At the GGA-PBE level, KAlHf2O6 (potassium aluminum hafnium oxide) (space group Fm-3m) shows a K0 of 148 GPa.

At the r²SCAN+rVV10 level, Sr2ZrTiO6 (strontium zirconium titanium oxide) (space group P4/mmm) shows a K0 of 180 GPa.

According to GGA-PBEsol, Zn2SSe (space group R3m) has a K0 of 71 GPa.

According to Stillinger-Weber (force field), Zn4Se3Te (space group P3m1) has a K0 of 76 GPa.

According to GGA-PBEsol, CuCsClI (space group P4/mmm) has a K0 of 15 GPa.

According to MACE-MPA-0 (machine-learned potential), Mg6ZnS7 (magnesium zinc sulfide) (space group R-3m) has a K0 of 72 GPa.

At the PET-OMat-S (machine-learned potential) level, Fe2NCl (space group P3m1) shows a K0 of 69 GPa.

At the rev-vdW-DF2 level, diphosphorus trioxide (space group Fd-3m) shows a K0 of 8 GPa.

According to GGA-PBEsol, Zn4Te3Se (space group Pm-3m) has a K0 of 68 GPa.

According to PET-OMat-S (machine-learned potential), Ru2PtNiAl4 intermetallic (space group R-3m) has a K0 of 186 GPa.

At the PET-OMat-S+D3(BJ) (machine-learned potential) level, InGa3Te4 (indium gallium telluride) (space group P3m1) shows a K0 of 28 GPa.

According to LDA, fluorite-type cobalt disilicide (space group Fm-3m) has a K0 of 203 GPa. In the lab, CoSi2 (Fm-3m) shows a bulk modulus of 158 GPa (298 K, 660 A film on Si(100), from fitted C11 and C12, Brillouin scattering).

At the MACE-MPA-0 (machine-learned potential) level, Mg2LaSbO6 (space group R-3) shows a K0 of 133 GPa.

According to PET-MAD-S 1.6 (machine-learned potential), SnSi3CGe3 (space group Cm) has a K0 of 88 GPa.

According to GGA-PBE, Ag (space group Fm-3m) (remark: doubtful) has a K0 of 93 GPa. Experimentally, it has a bulk modulus of 103 GPa (fcc, polycrystal).

At the LDA level, In2GaPSb2 (space group P3m1) shows a K0 of 55 GPa.